Compound	Symmetry	System	Theory	Result
tetragonal Cr4AlGa	P4/nmm	superlattice, 2/2 stacking	r2SCAN	atomic volume 12.3 Å3/atom
orthorhombic Ba2Ag4Zn2SiGe	Pmm2	superlattice, 1/1 stacking	PBEsol	atomic volume 22.1 Å3/atom
CaCdSi2O6	P4/mmm	1 + 1 superlattice	RS-DDH	calculated VBM–CBM gap 5.11 eV
orthorhombic TaTiSi4	F222	superlattice, 1/1 stacking	PET-OMat-S (machine-learned potential)	G_Hill 116.2 GPa; Young's modulus (Voigt–Reuss–Hill average) 280.8 GPa; Hill-averaged Poisson ratio 0.208; longitudinal sound velocity vl (polycrystalline) 6.945 km/s; polycrystalline transverse sound velocity 4.218 km/s; θD from the mean sound velocity 569.6 K
tetragonal Fe2RbSe2	I4/mmm	-	HSE06	calculated VBM–CBM gap 0.00 eV
HfLi2AgAuHg	Pm	1 + 1 superlattice	HSE06	near-Fermi-level density of states (DOS, window half-width ≈ 0.4 eV) 0.314 states/eV per atom
trigonal KNaCu2TeSe	P3m1	superlattice, 1/1 stacking	PBEsol	K0 38 GPa
Sr2Pt6BC	P4mm	1 + 1 superlattice	PBEsol	K0 169 GPa
tetragonal La2Rh2B2CN	P4mm	superlattice, 1/1 stacking	r2SCAN	volumetric mass density 7.649 g/cc; ⟨dNN⟩ 1.941 Å; lattice parameter a 3.869 Å; unit-cell parameter c 7.706 Å; average nearest-neighbor distance for nitrogen atoms 1.445 Å; average nearest-neighbor distance for carbon atoms 1.518 Å
rhombohedral Ru2Pt3	R-3m	-	SevenNet-0 (machine-learned potential)	formation energy per atom 0.05 eV per atom
InAl2GaAsPSb2	P1	2 + 2 superlattice	HSE06	formation energy per atom -0.37 eV per atom
orthorhombic Fe2CuCo2NiCdGa	Pmm2	superlattice, 1/1 stacking	r2SCAN	near-Fermi-level density of states (DOS, window half-width ≈ 0.4 eV) 0.496 states/eV per atom; spin polarization around the Fermi energy -38.00 %; largest local spin magnetic moment μ_spin 3.037 μB